Calculated properties

We ran PBE0-D3(BJ)//ωB97X-D3(BJ) on the gas-phase DI channel e⁻ + (CF3)2CO → 2e⁻ + CF3C(O)CF2⁺ + F (parent molecule: hexafluoroacetone) and found that its thermodynamic threshold (T = 0 K) is 14.18 eV.

When the gas-phase dissociative electron attachment e⁻ + TiMeCl2 → TiMeCl⁻ + Cl is calculated with CCSD(T)//ωB97X-D3(BJ) (remark: not checked against measurements; a ground state's spin is unsure; spin-contaminated), the thermodynamic threshold (T = 0 K) is 3.89 eV.

We ran r2SCAN-D4//ωB97X-D3(BJ) on the gas-phase dissociative electron attachment e⁻ + Zr(NH2)2(NMe2) → Zr(NH2)(NMe2) + NH2⁻ (remark: not checked against measurements; a ground state's spin is unsure) and found that its thermodynamic threshold (T = 0 K) is 3.85 eV.

When the gas-phase ion-pair formation e⁻ + WO2Me → WO2⁻ + CH3⁺ + e⁻ is calculated with B2GP-PLYP-D3(BJ)//ωB97X-D3(BJ) (remark: not checked against measurements; spin-contaminated), the thermodynamic threshold (T = 0 K) is 11.21 eV.

We ran PBE0-D3(BJ)//ωB97X-D3(BJ) on the gas-phase dissociative ionization e⁻ + nBuOH → nBu + OH⁺ + 2 e⁻ (parent molecule: 1-butanol) and found that its thermodynamic threshold (T = 0 K) is 16.80 eV.

When the gas-phase dissociative ionization e⁻ + HfCp2(OH)2 → HfCp(OH)2 + Cp⁺ + 2 e⁻ is calculated with r2SCAN-D4//ωB97X-D3(BJ) (remark: not checked against measurements), the thermodynamic threshold (T = 0 K) is 11.70 eV.

When the gas-phase ion-pair formation e⁻ + GeCl3(OMe) → GeCl3⁻ + OCH3⁺ (rearranged) + e⁻ is calculated with PBE0-D3(BJ)//ωB97X-D3(BJ) (remark: not checked against measurements), the thermodynamic threshold (T = 0 K) is 7.02 eV.

We ran B2GP-PLYP-D3(BJ)//ωB97X-D3(BJ) on Br⁻ production by DEA to gas-phase PCl2Br with PCl2 as the neutral fragment (remark: not checked against measurements) and found that its thermodynamic threshold (T = 0 K) is -0.68 eV.

When the gas-phase dissociative ionization e⁻ + ScFCl2 → ScFCl⁺ + Cl + 2 e⁻ is calculated with PBE0-D3(BJ)//ωB97X-D3(BJ) (remark: not checked against measurements), the thermodynamic threshold (T = 0 K) is 12.22 eV.

When the gas-phase dissociative ionization e⁻ + Ag(Me-amd) → Ag + Me-amd⁺ (rearranged) + 2 e⁻ (Me-amd: N,N'-dimethylacetamidinato) is calculated with B2GP-PLYP-D3(BJ)//ωB97X-D3(BJ) (remark: not checked against measurements), the thermodynamic threshold (T = 0 K) is 10.12 eV.

When the gas-phase dissociative electron attachment e⁻ + GeMe2(SiH3) → GeMe(SiH3)⁻ + CH3 is calculated with CCSD(T)//ωB97X-D3(BJ) (remark: not checked against measurements), the thermodynamic threshold (T = 0 K) is 0.94 eV.

When the gas-phase dissociative electron attachment e⁻ + GeClI3 → GeClI2⁻ + I is calculated with PBE0-D3(BJ)//ωB97X-D3(BJ) (remark: not checked against measurements), the thermodynamic threshold (T = 0 K) is -1.35 eV.

When dissociative ionization of gaseous WFCl5 into WFCl4 + Cl⁺ + 2 e⁻ by electron impact is calculated with PBE0-D3(BJ)//ωB97X-D3(BJ) (remark: not checked against measurements), the thermodynamic threshold (T = 0 K) is 15.25 eV.

When the gas-phase dissociative ionization e⁻ + AlMe2(SiMe3) → AlMe(SiMe3) + CH3⁺ + 2 e⁻ is calculated with r2SCAN-D4//ωB97X-D3(BJ) (remark: not checked against measurements), the thermodynamic threshold (T = 0 K) is 13.29 eV.

We ran ωB97M-V//ωB97X-D3(BJ) on the gas-phase DI channel e⁻ + BOI → 2e⁻ + BI⁺ + O (remark: not checked against measurements) and found that its thermodynamic threshold (T = 0 K) is 17.82 eV.

We ran PBE0-D3(BJ)//ωB97X-D3(BJ) on the gas-phase DI channel e⁻ + TiCl3(NH3) → 2e⁻ + TiCl2(NH3)⁺ + Cl (remark: not checked against measurements) and found that its thermodynamic threshold (T = 0 K) is 11.24 eV.